{"formula": "AgIrAu10", "sg": "#2", "xc": "DFT (r2SCAN)", "theoretical electronic band gap [eV]": 0.00}